Calculated properties

According to HSE06 ΔSCF on r²SCAN+rVV10 geometries, a surface Zn atom (bonded to 3 O, and to O of the adsorbate; 0.9 Å below the adsorbate-free surface's top heavy atom) beside the adsorbed product of the step O-AlMeCl* + H2O → O-AlCl(OH)* + CH4 (earlier: AlMe2Cl monomer binds at O-H and loses Me as CH4) on amorphous InGaZnO4 with a surface OH density of 6.9 nm⁻² (surface coverage 0.86 nm⁻²) (remark: its lab check passed, but had no case like this; one small patch, and a learned potential made the glass; the surface is metastable, as it has a lower form; its calibration, in a metal, may not carry over; the product may have lower forms) has a Zn 2p3/2 binding energy (referenced to the vacuum level of the adsorbate-free surface, calibrated to one measured line) of 1026.65 eV.